* tungsten (Pm3̄n), vacancy-mediated Co diffusion, on W's site, paired with a vacancy of W: PBEsol on r2SCAN geometries local magnetic moment on Co in the most stable configuration 0.0 μB
* 180° wall between polar domains on the (112̄0) plane of wurtzite ZnS, the armchair inversion boundary: DFT (r2SCAN) (remark: not checked against measurements) DW energy 181.8 mJ/m², ΔE‡ for a one-step displacement of the whole domain wall, per wall area 132.0 mJ/m², change in polarization across the domain wall 127.2 μC cm⁻²
* bilayer of α-In2Se3-type Ga2S3 (fourfold side down) on α-In2Se3-type Ga2S3 (fourfold side up) sliding from AcBbA BaAcB to AcBbA CbBaC stacking, sites lettered from the bottom, anions in capitals: rev-vdW-DF2 (remark: not checked against measurements) in-plane lattice constant held at the single-layer value 3.616 Å
* N(CH₃)₂* dissociation to CH₃NCH₂* + H* on Si-terminated RhSi(011), a MnP-type structure indexed with b < a < c: rev-vdW-DF2 (remark: this method missed its lab check) barrier height from the adsorbed reactant to the transition state 0.82 eV
* gaseous WO(NH2)2, name: diamidooxotungsten: binary-encounter-Bethe (BEB) theory on Hartree-Fock orbitals with an ωB97M-V threshold (remark: not checked against measurements; Hartree-Fock's electronic state may differ from DFT's) electron-impact ionization rate constant (Maxwellian EEDF, T_e = 2 eV) 8.2e-16 m³/s, electron-impact ionization rate constant (Maxwellian EEDF, T_e = 3 eV) 4.2e-15 m³/s, electron-impact ionization rate constant (Maxwellian EEDF, T_e = 5 eV) 2e-14 m³/s, electron-impact ionization rate constant (Maxwellian EEDF, T_e = 10 eV) 8.7e-14 m³/s
* heavily doped Ge (Fd-3m) with In substituting for 1.85% of the host atoms (8.1×10²⁰ cm⁻³), periodic array of neutral dopants, at the undoped r2SCAN lattice, no spin-orbit coupling, conduction band edge taken at L: DFT (r2SCAN) (remark: not checked against measurements) dopant-induced energy shift of the lowest-lying state split from the valence-band edge -0.706 eV, VBM spectral weight (lowest split component) 9 %, energy shift upon doping of the second-lowest component of the split valence band maximum 0.174 eV, spectral weight of the second-lowest sublevel of the split valence band edge 89 %
* gallium nitride (P6₃mc), ordered alloy with indium at a site fraction x = 1/2 on the gallium sublattice, wurtzite structure, neutral GaInN2 cell of symmetry P3m1, In fills whole (0001) planes, in shear on (10-10) along [-12-10], other stresses relaxed: DFT (r2SCAN) normal strain ε_n across the shear plane at γ = 21% 2.8 %, normal strain ε_n across the shear plane at γ = 24.5% 3.4 %, normal strain ε_n across the shear plane at γ = 28% 3.9 %, normal strain ε_n across the shear plane at γ = 31.5% 4.3 %
* InGaZnO₄ (amorphous, low density, 4.75 g/cm³), O atom (neighbours Zn at 1.89 Å (which has 3 O), Ga at 1.92 Å (4 O), Ga at 2.13 Å (5 O), In at 2.22 Å (5 O); 1.81 Å from the defect) at an O vacancy (charge +2; the missing O was bonded to 1 In, 1 Ga and 2 Zn; nearest metals Zn at 2.0 Å, Ga at 2.1 Å, Zn at 2.1 Å, In at 2.9 Å and Zn at 3.1 Å): LAK on r2SCAN geometries (remark: such values missed their lab check; a learned potential made the glass) ¹⁷O quadrupole coupling C_Q (eQV_zz/h) -1.78 MHz, EFG tensor asymmetry 0.76
* layered hexagonal (held flat) Al0.75Sc0.25N with B on 8.33% of the cation sites, clamped to the wurtzite phase's (0001) plane at -1% biaxial strain, one quasi-random Al32Sc12B4N48 cell: r2SCAN+rVV10 effective number of nearest neighbors of N 3.0, mean interatomic distance from N to its bonded neighbors 1.796 Å
* a-InGaZnO (In:Ga:Zn = 1:1:2), O atom (bonded to 1 In and 3 Zn at 1.95 to 2.11 Å), defect-free, quenched sample 4: DFT (r2SCAN) (remark: such values missed their lab check; a learned potential made the glass) ¹⁷O quadrupole coupling C_Q (eQV_zz/h) -2.79 MHz, EFG tensor asymmetry 0.27
* gas-phase reaction HfCpF3 → HfCpF2 + F: a collision-limit estimate on ωB97M(2)//PBE0-D3(BJ) (remark: not checked against measurements) upper-limit estimate of log10(k_∞ / s⁻¹) at T = 200 °C -52.8, upper-limit estimate of log10(k_∞ / s⁻¹) at T = 300 °C -40.4, upper-limit estimate of log10(k_∞ / s⁻¹) at T = 400 °C -31.7
* α-AlF3(11-20), ligand transfer F* + TiCl4 → Cl* + TiFCl3, which hands Cl to a top Al atom (originally bonded to 5 F), 1.39 nm² cell: ωB97M-V//r2SCAN+rVV10 (remark: r2SCAN+rVV10 missed its lab check on barriers; a higher saddle may lie on the way; a ligand has nearly transferred in the adsorbed state; a lower path may exist) activation barrier relative to the adsorbed state 0.39 eV
* Al-doped polar orthorhombic Hf₀.₅Zr₀.₅O₂ (Pca2₁) with Al on 6.25% of cation sites and charge-compensating vacancies on 1.56% of O sites, (001) film at +2% biaxial strain, one quasi-random Hf15Zr15Al2O63 cell: r2SCAN+rVV10 (remark: not checked against measurements) a lattice parameter 5.345 Å, b-axis lattice constant 5.119 Å, unit-cell dimension along the c axis 4.996 Å
* Rh(CH₃)(CO)₂ on Rh(211): r2SCAN+rVV10//rev-vdW-DF2 (remark: the same calculation in rev-vdW-DF2 missed its lab check; the slab's lower magnetic state isn't used) formation energy relative to Rh(s), CH₄(g), H₂O(g) and H₂(g) 2.18 eV
* slab of Si(111) whose top-layer atoms are each capped with one H, etch step (*Si)GeI3 → *SiI + GeI2(g) (GeI2 leaving), 1.15 nm² cell: r2SCAN+rVV10 (remark: its k-points omit Γ, so the gap may be too wide) slab valence band maximum (VBM) including surface states, relative to vacuum, before reaction -5.56 eV, slab LUMO energy vs. vacuum before the reaction step -4.14 eV, vacuum-referenced energy of the slab's highest occupied state after reaction and desorption of any volatile product -5.22 eV
* bare TiN(100), full inhibitor layer of 3-hexyne (bound by hexyne → C6H9* + ½ H2), 1.78 nm² cell, 2.8 molecules per nm²: r2SCAN+rVV10 (remark: this method missed its lab check on layers' densities and losses; its electronic state is in doubt) layer-averaged reaction energy per molecule -0.89 eV, reaction energy of putting back the most weakly held molecule -0.57 eV